According to HSE06 hybrid DFT, a titanium dopant on a zirconium site paired with a silicon dopant on a zirconium site (Ti$_{\mathrm{Zr}}$–Si$_{\mathrm{Zr}}$) in monoclinic ZrO$_{2}$ (charge -1, spin 1/2, about C1 symmetry, nucleus: Zr with 7 O at 2.07 to 2.25 Å, 3.37 Å from the atom with the most spin) (remark: hardly checked against measurements for such a metal; the isotropic part lacks core polarization) has an axial ⁹¹Zr hyperfine coupling b (A∥ = a + 2b) of 0.23 MHz. At the HSE06 hybrid DFT level, a gallium dopant on a hafnium site paired with a gallium dopant on a hafnium site (Ga$_{\mathrm{Hf}}$–Ga$_{\mathrm{Hf}}$) in ordered Hf$_{0.5}$Zr$_{0.5}$O$_{2}$ (space group No. 7) (polar orthorhombic phase, Hf and Zr in alternate (001) planes, charge -1, spin 1/2, about C1 symmetry, nucleus: Zr with 7 O at 2.03 to 2.29 Å, 2.19 Å from the atom with the most spin) (remark: this charge is never the stable one; the isotropic part lacks core polarization) shows an axial ⁹¹Zr hyperfine coupling b (A∥ = a + 2b) of -0.45 MHz.